Computed values

According to r2SCAN, an isolated sheet of ordered PtS0.75Se1.25 has a theoretical widest gap near the Fermi level of 1.673 eV and a theoretical gap between filled and empty levels of 1.673 eV.
At the HSE12s level, the (100) surface of Cu5Ge [C2/m] (15.3 Å film) shows a theoretical band gap of 0.00 eV.
At the PBEsol level, MgSc2Hf (10-10) [#166] (3.7 Å thick film) (remark: doubtful: a label or description may not fit the structure that was computed) shows a density of states within about 0.2 eV of the Fermi level of 1.857 states/eV per atom.
At the r2SCAN level, the (100) surface of TiCoAl [I4mm] (5.6 Å film) shows a mean distance to the nearest neighbour of 2.429 Å, a distance between the film's outermost nuclei of 4.410 Å and a shortest distance between two atoms of 2.375 Å.
According to optPBE-vdW, Au on the Zn site (Au_{Zn}) in ordered Cd0.5Zn0.5SiAs2 [#82] (site fraction 1/8) (remark: doubtful: it includes the strain energy of another functional's geometry) has a substitution energy of 1.17 eV.
At the PET-MAD-S 1.6 (machine-learned potential) level, YLuCl3F3 [#42] (remark: doubtful: the cell and its end members may not have kept one structure) shows an energy of mixing from YLuF6 and YLuCl6 in the Fm-3m structure of -8.247 meV/atom.
According to r2SCAN, ZrSeH2 [R3m] has a theoretical band gap of 0.61 eV.
According to LDA, Hf2IrAl3 (10-10) [#194] (4.5 Å thick film) has a density of states within about 0.2 eV of the Fermi level of 1.086 states/eV per atom.
At the r2SCAN+SOC level, BaCu2P2 (100) [#139] (7.9 Å thick film) (remark: doubtful) shows a density of states within about 0.2 eV of the Fermi level of 0.487 states/eV per atom.
According to HSEsol+SOC, Pd on the Co site (Pd_{Co}) (next to 8 Si) in VCo3Si5 [#119] (site fraction 1/12) has a density of states within about 0.4 eV of the Fermi level of 0.222 states/eV per atom.
At the HSE06 level, Zn on the Ga site (Zn_{Ga}) (site 1 of 4) in La2AgGa10 [#12] (site fraction 1/40) shows a substitution energy of -0.10 eV.
According to HSE06, a neutral Ga-on-As antisite (Ga_{As}) (next to 3 Ga and 1 In) in ordered In0.5Ga0.5P0.75As0.25 [#6] (32-atom cell, μ_i = μ_i(pure element)) (remark: doubtful: it includes the strain energy of another functional's geometry) has a formation energy of 2.48 eV.